Crystal & Symmetry & Method & Remark & Magnetic moment [μB/atom] \\
\hline
Na5InS4 & P21212 & r2SCAN+rVV10 & - & 0.00 \\
Mg₂BC₂N₂(CN) & P3m1 & r2SCAN+rVV10 & - & 0.00 \\
gallium phosphate & Pc & PBE & - & 0.00 \\
SrHg3F8 & Pm-3m & PBE0 & - & 0.00 \\
C15 PuMn₂ & - & PBE & - & 0.27 \\
CoNiSi & Pnma & r²SCAN & the magnetic order is undecided & 0.00 \\
TlNi₃CoO₈ & R3̄m & r2SCAN+rVV10 & - & 0.00 \\
marshite (copper(I) iodide) & - & r²SCAN & - & 0.00 \\